PBEsol run on Mg4Te7O (space group R3, rhombohedral) (remark: doubtful: the cell and its end members may not have kept one structure) finished: energy of mixing from MgO2 and MgTe2 in the Pa-3 structure = 36.93 meV/atom